First-principles data

We ran PBE on cubic K$_2$AgCoF$_6$ (Fm$\bar{3}$m, no. 225) and found that its net spin moment is 0.28 μB/atom.

We ran PBEsol on Mo5B6 (Cmmm) and found that its θ$_D$^el is 760.6 K.

We ran PET-OMat-S+D3(BJ) (machine-learned potential) on tetragonal NaMgAs (P4/nmm, no. 129) (under uniaxial strain of -1.5% in the [100] direction, other dimensions fixed) and found that its ΔE vs. the undeformed cell is 1.268 meV/atom and its σ (uniaxial, tension positive) is -1.244 GPa.

We ran PBE on trigonal Zn$_2$STe (P3m1, no. 156) (at 1.5 GPa) and found that its a-axis length is 4.074 Å, its unit-cell edge length c is 6.706 Å, its density ρ is 5.003 g cm⁻³ and its average nearest-neighbor distance is 2.424 Å.